Simulation summary

Crystal & Case & Theory & Remark & Result \\
\hline
dissociation of adsorbed AlH(CH3)2 into adsorbed AlH(CH3) and CH3 on Al-terminated RuAl(100) with 22.3 preadsorbed Ru atoms per nm² & periodic surface cell of 1.07 square nanometres & rev-vdW-DF2 & the barrier may be far too high, as the path may not begin at the reactant's lowest pose; the program warned about an electronic state; the layer is metastable; further bonds break past the saddle & breaking Al-C bond distance at the TS 2.68 Å; imaginary frequency of the transition state (magnitude, rigid slab) 118 cm-1; net adsorbate charge at the transition state from Bader analysis 0.55 e; ZPE correction to the forward barrier -0.08 eV \\
breakdown of the cyclopentadienyl complex Al(CH3CH(CH2)CH3)2(Cp) into Al(CH3CH(CH2)CH3)(Cp) and CH3CH(CH2)CH3 (all adsorbed) on the aluminum/cobalt-terminated (110) face of CoAl & - & rev-vdW-DF2 & - & breaking Al-C bond distance at the TS 2.46 Å; imaginary frequency of the transition state (magnitude, rigid slab) 147 cm-1; net adsorbate charge at the transition state from Bader analysis -0.78 e; ZPE correction to the forward barrier 0.01 eV \\
the reaction AlH(CH2CHCH2)* → AlH* + CH2CHCH2* on Al/Ni-terminated NiAl(110) & - & rev-vdW-DF2 & - & breaking Al-C bond distance at the TS 3.16 Å; imaginary frequency of the transition state (magnitude, rigid slab) 61 cm-1; net adsorbate charge at the transition state from Bader analysis 0.03 e; ZPE correction to the forward barrier -0.05 eV \\
reaction Al(CH3CH(CH2)CH3)* → Al* + CH3CH(CH2)CH3* on Al/Sc-terminated Al3Sc(111) precovered with 13.8 Al per nm² & periodic surface cell of 1.16 square nanometres & rev-vdW-DF2 & - & breaking Al-C bond distance at the TS 2.28 Å; imaginary frequency of the transition state (magnitude, rigid slab) 25 cm-1; net adsorbate charge at the transition state from Bader analysis -0.40 e; ZPE correction to the forward barrier -0.05 eV \\
reaction Al(C2H5)(Cp)* → Al(C2H5)* + (Cp)* on Al-terminated Al3Ti(110) & - & rev-vdW-DF2 & the saddle has no imaginary mode on a rigid slab & breaking Al-C bond distance at the TS 2.85 Å; net adsorbate charge at the transition state from Bader analysis -0.65 e; ZPE correction to the forward barrier 0.00 eV \\
elementary step Al(CH3)2Cl* + * → Al(CH3)Cl* + CH3* on Al-terminated Al3Ta(110) & - & rev-vdW-DF2 & the saddle has no imaginary mode on a rigid slab & breaking Al-C bond distance at the TS 3.65 Å; net adsorbate charge at the transition state from Bader analysis -1.18 e; ZPE correction to the forward barrier -0.04 eV \\
the reaction Al(iPr-amd)(C2H5)2* → Al(iPr-amd)(C2H5)* + C2H5* on Al-terminated θ-CuAl2(001) & iPr-amd: N,N'-diisopropylacetamidinate & rev-vdW-DF2 & - & breaking Al-C bond distance at the TS 2.68 Å; imaginary frequency of the transition state (magnitude, rigid slab) 66 cm-1; net adsorbate charge at the transition state from Bader analysis -1.87 e; ZPE correction to the forward barrier -0.02 eV \\